DFT results

Formula; Space group; System; Method; Remark; Result
Cu2O(100) with 5.6 bridging OH per nm² (a model of copper's native oxide), carrying the product of O-H* + Ru(PhEt)(Et-chd) → O-Ru(PhEt)(Et-chd·H)*; -; reaction Ru(PhEt)(Et-chd·H)* + H2 → Ru(Et-chd·H)(H2)* + PhEt, 1.43 nm² cell, gas at 10 Pa; transition-state theory on rev-vdW-DF2//r2SCAN+rVV10; "not checked against measurements; a lower path may exist; from a constrained structure, not a true saddle; with estimated vibrations"; "log10 of the net rate per site in s⁻¹, ignoring competing reactions (150 °C) -6.7; log10 of the net rate per site in s⁻¹, ignoring competing reactions (250 °C) -4.7; log10 of the net rate per site in s⁻¹, ignoring competing reactions (350 °C) -3.3; log10 of the net rate per site in s⁻¹, ignoring competing reactions (450 °C) -2.3"
a-SiO2 slab with 4.1 surface OH per nm²; -; "MoO2Cl2 adsorbed on a full inhibitor layer of CF3COOH (bound by CF3COOH + OH* → C2O2F3* + H2O; 3.4 per nm²), 1.45 nm² cell, gas at 10 Pa"; transition-state theory on rev-vdW-DF2//r2SCAN+rVV10; "not checked against measurements; one patch of a glass that a learned potential made; the slab has a lower form; with estimated vibrations"; log10 of the equilibrium fractional coverage by the intact molecule, ignoring reactions (400 °C) -10.8
process e⁻ + ScCl3(CO) → ScCl3⁻ + CO (DEA, gas phase); -; -; ωB97M-V//ωB97X-D3(BJ); not checked against measurements; thermochemical threshold energy at 0 K -1.29 eV
polar orthorhombic (Pca21) ZrO2 with Sc on 6.25% of the cation sites and compensating vacancies on 1.56% of the O sites; -; (001) film at -2% biaxial strain, one quasi-random Zr30Sc2O63 cell; r2SCAN+rVV10; not checked against measurements; "lattice constant a 5.155 Å; lattice constant b 4.959 Å; lattice constant c 5.162 Å"
Co (cobalt metal); Fm-3m, #225; interstitial F atom (F_{i}), ferromagnetic, most stable site, F taken from F2 gas; PBEsol on rescaled RPBE geometries; not checked against measurements; "solution energy (without zero-point energy) 1.49 eV; solution energy (with zero-point energy from RPBE) 1.54 eV"
the gas-phase reaction SiMe3(CF3) → SiMe2(CF3) + Me; -; -; a collision-limit estimate on r2SCAN-D4//PBE0-D3(BJ); not checked against measurements; "log10 of an upper bound on the high-pressure rate constant in s⁻¹ (200 °C) -20.9; log10 of an upper bound on the high-pressure rate constant in s⁻¹ (300 °C) -14.0; log10 of an upper bound on the high-pressure rate constant in s⁻¹ (400 °C) -9.1"
β-Ga2O3 (C2/m) with Zr on 8.33% of the Ga sites (3.2×10²¹ cm⁻³); -; periodic array of neutral dopants, site beside 6 O, at the undoped r2SCAN lattice, no spin-orbit coupling; TASK on r2SCAN geometries; "the same calculation in HSE06 missed its lab check; the band is ill-defined, so it's taken as rigid; the Fermi level is uncertain; dopant states pin the Fermi level, so the carrier count is an estimate"; "Fermi level above the valence band edge 5.902 eV; rise of the absorption edge 1.858 eV"
the reaction Al(N(CH3)2)2Cl* → Al(N(CH3)2)2* + Cl* on Al-terminated θ-CuAl2(001); -; -; rev-vdW-DF2; -; "Al-Cl distance in the transition state (breaking bond) 3.02 Å; magnitude of the transition state's imaginary frequency (rigid slab) 62 cm-1; net Bader charge on the adsorbate in the transition state -1.33 e; zero-point correction to the forward barrier -0.06 eV"